Calculated properties

Task: estimate the r²SCAN+rVV10 result for Na2Cu2Te3 in C2/m.
Answer: mean Bader basin volume (Na) 10.0 Å³, mean Bader basin volume (Cu) 15.0 Å³ and mean Bader basin volume (Te) 41.4 Å³

Q: What does r²SCAN+U give for Sr6Y3Cu8FeO22 in P2/m?
A: The mean Bader basin volume (Sr) is 16.2 Å³, the mean Bader basin volume (Y) is 11.7 Å³, the mean Bader basin volume (Cu) is 9.7 Å³, the mean Bader basin volume (Fe) is 6.7 Å³ and the mean Bader basin volume (O) is 12.3 Å³.

Task: estimate the r2SCAN result for Mg3In2Sn6 in P-1.
Answer: mean Bader basin volume (Mg) 8.5 Å³, mean Bader basin volume (In) 28.9 Å³ and mean Bader basin volume (Sn) 32.9 Å³

Q: What does r2SCAN give for FeGe2 in C2/m?
A: The mean Bader basin volume (Fe) is 11.8 Å³ and the mean Bader basin volume (Ge) is 16.1 Å³.

Task: estimate the r²SCAN+U result for BaTm2NiO5 in Immm.
Answer: mean Bader basin volume (Ba) 22.5 Å³, mean Bader basin volume (Tm) 12.2 Å³, mean Bader basin volume (Ni) 8.3 Å³ and mean Bader basin volume (O) 12.7 Å³

Task: estimate the r²SCAN+rVV10 result for Ba6P2I3Cl in C2/m.
Answer: mean Bader basin volume (Ba) 30.5 Å³, mean Bader basin volume (P) 43.3 Å³, mean Bader basin volume (I) 51.6 Å³ and mean Bader basin volume (Cl) 34.1 Å³

Task: estimate the r2SCAN result for ZrRu5Al4 in P4/mmm.
Answer: mean Bader basin volume (Zr) 12.0 Å³, mean Bader basin volume (Ru) 21.4 Å³ and mean Bader basin volume (Al) 5.5 Å³

Q: What does r2SCAN give for Ca4AgIn12 in Im-3m?
A: The mean Bader basin volume (Ca) is 15.3 Å³, the mean Bader basin volume (Ag) is 23.4 Å³ and the mean Bader basin volume (In) is 29.4 Å³.

Task: estimate the r2SCAN result for Re2SbO6 in C2/c.
Answer: mean Bader basin volume (Re) 10.2 Å³, mean Bader basin volume (Sb) 18.1 Å³ and mean Bader basin volume (O) 11.7 Å³

Task: estimate the r²SCAN+U result for Na4Cu3FeO8 in R-3m.
Answer: mean Bader basin volume (Na) 7.4 Å³, mean Bader basin volume (Cu) 8.0 Å³, mean Bader basin volume (Fe) 7.6 Å³ and mean Bader basin volume (O) 12.7 Å³

Task: estimate the r2SCAN result for Ba2Zn3Ge in Fmmm.
Answer: mean Bader basin volume (Ba) 29.7 Å³, mean Bader basin volume (Zn) 25.4 Å³ and mean Bader basin volume (Ge) 32.8 Å³

Task: estimate the r²SCAN+rVV10 result for KLaGeS4 in P2_1.
Answer: mean Bader basin volume (K) 21.7 Å³, mean Bader basin volume (La) 21.0 Å³, mean Bader basin volume (Ge) 12.2 Å³ and mean Bader basin volume (S) 32.1 Å³